Crystal  System  Method  Remark  ΔE_elec of the reactant complex vs. separated reactants [kJ mol⁻¹]  Electronic energy of the transition state relative to the separated reactants (Si-F forms, Si-O breaks and H transfer) [kJ/mol]  Relative electronic energy of the product complex (separated reactants set to zero) [kJ mol⁻¹]
aqueous cleavage of the Si-O bond of Si(CH3)3-OSi(OH)3 (a cluster model of a silylated oxide or low-k film) by HF2⁻ with NH4⁺  3 more waters included explicitly, 1 mol dm⁻³ etchant with its components already associated, proceeds directly with no adduct  ωB97M-V/SMD//B3LYP-D4  this method missed its lab check  -52.9  29.3  -53.2